First-principles data

Task: estimate the DFT (r2SCAN) result for HfTi2N (Cmmm).
Answer: total magnetic moment per atom 0.00 μB/atom

Q: What does r2SCAN+rVV10 give for Y3Cu2 (Cmmm)?
A: The total magnetic moment per atom is 0.00 μB/atom.

Q: What does r2SCAN+rVV10 give for Ba2SmSbO6 (Fm-3m) (remark: 4f moments left out)?
A: The total magnetic moment per atom is 0.00 μB/atom.

Q: What does r2SCAN+U give for CaFeSi2O6 (C2/c)?
A: The total magnetic moment per atom is 0.00 μB/atom.

Task: estimate the hybrid DFT (HSE06) result for CdBe4Te5 (I-4).
Answer: total magnetic moment per atom 0.00 μB/atom

Task: estimate the DFT (r2SCAN) result for Pr2B5 (C2/c) (remark: 4f moments left out).
Answer: total magnetic moment per atom 0.00 μB/atom

Task: estimate the DFT (r2SCAN) result for K2NiF4-type K2CoF4.
Answer: total magnetic moment per atom 0.00 μB/atom

Q: What does DFT (r2SCAN) give for Ce3VO6 (R-3)?
A: The total magnetic moment per atom is 0.50 μB/atom.

Q: What does DFT (r2SCAN) give for Sr2Ir2CuSi3 (Amm2)?
A: The total magnetic moment per atom is 0.00 μB/atom.

Q: What does DFT (r2SCAN) give for InGaN2 (Pna21)?
A: The total magnetic moment per atom is 0.00 μB/atom.

Q: What does DFT (r2SCAN) give for ScC (Pnma)?
A: The total magnetic moment per atom is 0.00 μB/atom.

Task: estimate the DFT (r2SCAN) result for warwickite-type MgGaO(BO3).
Answer: total magnetic moment per atom 0.00 μB/atom

Q: What does DFT (r2SCAN) give for Zr3SiC2 (P63/mmc)?
A: The total magnetic moment per atom is 0.00 μB/atom.

Q: What does r2SCAN+U give for Sr2CoTeO6 (R-3)?
A: The total magnetic moment per atom is 0.00 μB/atom.

Q: What does r2SCAN+rVV10 give for Zn4TeSe2S (I-42m)?
A: The total magnetic moment per atom is 0.00 μB/atom.

Task: estimate the DFT (r2SCAN) result for ScMn2Ga5 (I4/mmm).
Answer: total magnetic moment per atom 0.00 μB/atom

Task: estimate the DFT (r2SCAN) result for PaSc2Fe (Pnma) (remark: the magnetic order is undecided).
Answer: total magnetic moment per atom 0.20 μB/atom

Task: estimate the r2SCAN+rVV10 result for Y2CuTe (Cmcm).
Answer: total magnetic moment per atom 0.00 μB/atom

Task: estimate the r2SCAN+U result for GdNiO2 (C2/m).
Answer: total magnetic moment per atom 0.00 μB/atom

Task: estimate the r2SCAN+rVV10 result for Ca3SnSe4 (R-3m).
Answer: total magnetic moment per atom 0.00 μB/atom

Task: estimate the DFT (r2SCAN) result for Sc4Ge3O12 (P-1).
Answer: total magnetic moment per atom 0.00 μB/atom

Task: estimate the r2SCAN+rVV10 result for In3TeSe3 (C2/m).
Answer: total magnetic moment per atom 0.00 μB/atom

Task: estimate the DFT (r2SCAN) result for ZrGeO4 (I41/amd).
Answer: total magnetic moment per atom 0.00 μB/atom

Task: estimate the vdW-DF-cx result for TbAl2Ge2 (P-3m1) (remark: 4f moments left out).
Answer: total magnetic moment per atom 0.00 μB/atom

Q: What does r2SCANh give for TiGe2O6 (P42/mnm)?
A: The total magnetic moment per atom is 0.00 μB/atom.

Q: What does r2SCANh give for MgHgSe2 (Pmn21)?
A: The total magnetic moment per atom is 0.00 μB/atom.

Task: estimate the DFT (r2SCAN) result for Y5Co2Au (I4/mcm).
Answer: total magnetic moment per atom 0.00 μB/atom

Task: estimate the r2SCAN+rVV10 result for MgTiN2 (R-3m).
Answer: total magnetic moment per atom 0.00 μB/atom

Q: What does r2SCAN+U give for Rb2Tl2V2O7 (P-3m1)?
A: The total magnetic moment per atom is 0.00 μB/atom.

Q: What does r2SCAN+rVV10 give for MoTe4Br (P-1)?
A: The total magnetic moment per atom is 0.00 μB/atom.

Task: estimate the DFT (r2SCAN) result for KSi (I41/acd).
Answer: total magnetic moment per atom 0.00 μB/atom

Q: What does DFT (r2SCAN) give for ZrGeSi (P-6m2)?
A: The total magnetic moment per atom is 0.00 μB/atom.